Computed values

DFT (r2SCAN) predicts that Ag<sub>3</sub>InY<sub>2</sub> (Fmmm, #69) has a closest Ag–Ag contact distance of 2.76 angstrom, a distance between the nearest silver and indium atoms of 2.77 angstrom and a distance between the nearest yttrium and silver atoms of 3.22 angstrom.

DFT (r2SCAN) gives InIr<sub>2</sub>Sr<sub>2</sub> (Immm, #71) a closest Ir–Ir contact distance of 2.52 angstrom, a distance between the nearest iridium and indium atoms of 2.77 angstrom and a distance between the nearest strontium and iridium atoms of 3.17 angstrom.

DFT (r2SCAN) predicts that Cu<sub>2</sub>Ge<sub>2</sub>Sm (I4/mmm, #139) has a distance between the nearest copper and germanium atoms of 2.43 angstrom and a distance between the nearest samarium and germanium atoms of 3.15 angstrom.

DFT (r2SCAN) predicts that Mg<sub>12</sub>Sn<sub>7</sub>Sr<sub>2</sub> (P-3, #147) has a distance between the nearest magnesium and tin atoms of 2.85 angstrom and a distance between the nearest strontium and tin atoms of 3.56 angstrom.